DFT results

Within LAK on r2SCAN geometries, an O atom (bonded to 1 In and 2 Ga; to 2 In and 2 Ga without the defect; 2.28 Å from the defect) at interstitial H (charge -1; as H on metal; nearest metals Ga at 1.6 Å, In at 2.5 Å, In at 2.5 Å, Zn at 2.6 Å and Ga at 2.6 Å) in low-density amorphous InGaZnO4 (5.53 g/cm³) (remark: such values missed their lab check; a learned potential made the glass; usually not the lowest form at this charge; the sign means little, as η is near 1) is found to have a quadrupole coupling C_Q of ¹⁷O of -2.84 MHz.